Simulation summary

According to r2SCAN+D3(BJ), AgC2N3 (space group Cmcm) (remark: without LO-TO splitting) has an ω_max(Γ) of 2397 1/cm. According to r²SCAN, AlAsO4 (space group Cmmm) (remark: without LO-TO splitting) has an ω_max(Γ) of 863 1/cm. At the GGA-PBEsol level, AlGa2P2Sb (space group No. 8) (-1% isotropic strain within the (100) plane) (remark: without LO-TO splitting) shows an ω_max(Γ) of 431 1/cm. According to WC, LiTiRhGe (space group No. 216) (remark: without LO-TO splitting) has an ω_max(Γ) of 440 1/cm.